With DFT-r2SCAN, we obtain for tetragonal Pd<sub>7</sub>SnSb<sub>2</sub> (palladium tin antimonide) [I4/mmm] a density of states at the Fermi level of 0.27 per eV per atom. Calculations on trigonal La2 P1 Pt2 Sb1 [P3m1] with DFT-r2SCAN yield a density of states at the Fermi level of 0.34 per eV per atom. Calculations on tetragonal SrMgIn intermetallic [P4/nmm] with DFT-r2SCAN yield a density of states at the Fermi level of 0.56 per eV per atom. Calculations on orthorhombic MgAg<sub>5</sub> intermetallic [Amm2] with DFT-r2SCAN yield a density of states at the Fermi level of 0.28 per eV per atom. With DFT-r2SCAN, we obtain for rhombohedral Mg<sub>2</sub>Zn<sub>3</sub>Ge (magnesium zinc germanide) [R-3m] a density of states at the Fermi level of 0.29 per eV per atom. Calculations on monoclinic AgIn<sub>17</sub>Ga<sub>11</sub> intermetallic [Cm] with DFT-r2SCAN yield a density of states at the Fermi level of 0.36 per eV per atom. Calculations on tetragonal TbFe2Ge2 [I4/mmm] with DFT-r2SCAN yield a density of states at the Fermi level of 0.32 per eV per atom. With DFT-r2SCAN, we obtain for rhombohedral Tb<sub>2</sub>AuAl<sub>6</sub>Si<sub>4</sub> (terbium gold aluminum silicide) [R-3m] a density of states at the Fermi level of 0.22 per eV per atom. With DFT-r2SCAN, we obtain for cubic Ba<sub>6</sub>Mg<sub>15</sub>In<sub>8</sub> intermetallic [Fm-3m] a density of states at the Fermi level of 0.50 per eV per atom. Calculations on CoRhTe6 [R-3] with DFT-r2SCAN yield a density of states at the Fermi level of 0.38 per eV per atom. Calculations on orthorhombic Mn<sub>5</sub>Si (manganese silicide) [Cmmm] with DFT-r2SCAN yield a density of states at the Fermi level of 0.51 per eV per atom. With DFT-r2SCAN, we obtain for hexagonal HfCu<sub>2</sub>Zn<sub>3</sub> intermetallic [P6<sub>3</sub>/mmc] a density of states at the Fermi level of 0.36 per eV per atom. Calculations on orthorhombic BiGaO<sub>4</sub> (bismuth gallium oxide) [Cmmm] with DFT-r2SCAN yield a density of states at the Fermi level of 0.008 per eV per atom. With DFT-r2SCAN, we obtain for hexagonal Al1 B1 C1 [P-6m2] a density of states at the Fermi level of 0.11 per eV per atom. With DFT-r2SCAN, we obtain for La8PdPt5 [I-4] a density of states at the Fermi level of 1.06 per eV per atom. With DFT-r2SCAN, we obtain for rhombohedral Sc<sub>2</sub>MgHf intermetallic [R-3m] a density of states at the Fermi level of 0.72 per eV per atom.